Within r²SCAN, ScNi4Cd (F-43m, cubic) is found to have an a-axis lattice constant of 6.818 angstrom.
A neutral H_i center in Y4ZnN3 (P63/mmc, hexagonal) (48-atom cell, chemical potentials of the pure elements) was studied in HSE (remark: doubtful: it includes the strain energy of another functional's geometry), where its ΔEf equals -0.3 eV.